- monoclinic HfO2 (P21/c), In on Hf's site next to S on O's site: DFT-HSE06 (remark: a level of In_Hf–S_O may be missing) metastable (+4/+3) CTL above the VBM 0.53 eV, metastable (+4/+3) CTL below the CBM 5.15 eV, metastable (+3/+2) CTL above the VBM 2.40 eV, metastable (+3/+2) CTL below the CBM 3.29 eV, metastable (+2/+1) CTL above the VBM 1.26 eV, metastable (+2/+1) CTL below the CBM 4.43 eV